Calculated properties

compound	space group	system	theory	remark	result
hexagonal V$_2$AlC	P6$_3$/mmc, No. 194	K diffusion via vacancies, substitutional on the Al site, paired with V_Al	PBEsol on r²SCAN geometries	the same calculation in r2SCAN missed its lab check; diffusion in real samples may be far faster	activation energy for diffusion including the vacancy formation energy relative to bulk aluminum 3.24 eV
cubic NiSi$_2$	Fm-3m, No. 225	Sn diffusion via vacancies, Si-substitutional, in a pair with V_Si, rich limits at Δμ$_i$ = 0 or zero vacancy formation energy, whichever is reached first, without other compounds	r2SCAN meta-GGA	this method missed its lab check; an upper bound; diffusion in real samples may be far faster	activation energy of diffusion with equilibrium vacancies, Ni-rich 1.00 eV; activation energy of diffusion with equilibrium vacancies, Si-rich 1.17 eV
RhSi	Pnma	Ag migration by the vacancy mechanism, on Rh's site, paired with a vacancy of Rh, axes b < a < c, rich limits set by the pure elements or spontaneous vacancies, ignoring other compounds	r2SCAN meta-GGA	this method missed its lab check; an upper bound; diffusion in real samples may be far faster	activation energy of diffusion with equilibrium vacancies, Rh-rich 5.78 eV; activation energy of diffusion with equilibrium vacancies, Si-rich 4.09 eV
TaN	P-62m	Pt migration by the vacancy mechanism, on Ta's site, paired with a vacancy of Ta, rich limits set by the pure elements or spontaneous vacancies, ignoring other compounds	PBEsol on r²SCAN geometries	the same calculation in r2SCAN missed its lab check; may not be converged with the cell's size; diffusion in real samples may be far faster	activation energy of diffusion with equilibrium vacancies, Ta-rich 6.63 eV; activation energy of diffusion with equilibrium vacancies, N-rich 3.94 eV